Calculated properties

compound & symmetry & case & theory & result \\
\hline
MgLaCu2Ga2 & C2/m & neutral La-on-Cu antisite, 24-atom cell & r2SCAN+SOC & density of states within about 0.4 eV of the Fermi level 0.457 states/eV per atom \\
YRh₄B₄ & P4₂/nmc, no. 137 & nitrogen substitutional on boron (N_B), 1 out of 16 & PBEsol & density of states within about 0.4 eV of the Fermi level 0.387 states/eV per atom \\
La2Pd4ZnAl3 & C222 & Tl substituting for Al (4-fold site), 1 in 9 & PBEsol & density of states within about 0.4 eV of the Fermi level 0.660 states/eV per atom \\
GeSi₃C₃Sn & P3m1, no. 156 & neutral carbon vacancy (V_C) (site 2 of 6), simulation box of 48 atoms & PBEsol & density of states within about 0.4 eV of the Fermi level 0.185 states/eV per atom \\
Hf5Zr3N8 & P2/m & - & LAK & density of states within about 0.4 eV of the Fermi level 0.280 states/eV per atom \\
MnFe₃Pt₄Ni₅ & Cm, no. 8 & - & PBEsol & density of states within about 0.4 eV of the Fermi level 0.921 states/eV per atom; spin polarisation near the Fermi level -31.78 %; largest spin moment on one atom 3.301 μB; energy of mixing from Fe4Pt4Ni5 and Mn4Pt4Ni5 in the I4/m structure -0.290 meV/atom \\
TaV₂Ga & P4/mmm, no. 123 & silicon substitutional on gallium (Si_Ga), 1 out of 8 & optPBE-vdW & density of states within about 0.4 eV of the Fermi level 0.871 states/eV per atom \\
Mg5Sb & Cmmm & Sn substituting for Mg (site 2 of 3), 1 in 30 & rMS-RPBEl & density of states within about 0.4 eV of the Fermi level 0.406 states/eV per atom \\